DFT results

We ran HSE06 on a neutral Al-on-Ge antisite in GeAl2O4 (space group Ama2) (42-atom cell) and found that its mean outward relaxation of the nearest neighbours around the defect is 0.010 Å and its maximum displacement of a host atom from its unrelaxed position is 0.038 Å. When Pd-site Cd (next to 10 Pd and 4 Te) in Pd<sub>13</sub>Te<sub>3</sub> (space group Fd-3m, cubic) (1 in 26) is calculated with r2SCAN, the density of states within about 0.4 eV of the Fermi energy is 0.542 states/eV per atom.